Calculated properties

- Si dangling bond (backed by two Si and one O) with Sb in place of the Si near the interface of HfO2 on Si(001), depth 0.5 Å in the Si, upper (001) face against HfO2, interface 1: r²SCAN (remark: one site in one model; shallow levels aren't counted) stable charge across the gap of Si 0.00 e
- N dangling bond (backed by three Si) near the interface of Si3N4 on Si(111), 5.1 Å from interface 1 on the amorphous Si3N4 side: HISS (remark: one site in one model; shallow levels aren't counted) stable charge across the gap of Si -1 e
- O DB back-bonded to one Si near SiO2/Si(001), structure model 3, 5.4 Å from interface 1 on the amorphous SiO2 side: r²SCAN (remark: one site in one model; shallow levels aren't counted) stable charge across the gap of Si -1 e
- an O vacancy near the interface of HfO2/SiO2 on Si(110), 3.5 Å into the amorphous HfO2 from interface 2, the first interface of SiO2 with HfO2, at a site bonded to 3 Hf: TASK (remark: one site in one model; shallow levels aren't counted; the defect moves or rebonds away from this site; a lower structure may be missing) stable charge across the gap of Si 2 e
- a regular Si-Si bond near the interface of Si4O5N2 on Si(001), 1.0 Å into the Si from interface 1: HSE06 (remark: one site in one model; shallow levels aren't counted) stable charge across the gap of Si 0.00 e
- V_N near the Si2N2O/Si(001) interface, d = 0.7 Å from interface 2 into a-Si2N2O, local coordination 3 × Si: HSE06 (remark: one site in one model; shallow levels aren't counted; the defect moves or rebonds away from this site) stable charge across the gap of Si 1 e
- N_Si–H complex near the Si(001)/Al2O3 interface, depth 3.5 Å in the Si, upper (001) face against Al2O3, interface 1: HSE06 (remark: one site in one model; shallow levels aren't counted; the passivant doesn't stay bonded at the defect) stable charge across the gap of Si 0.00 e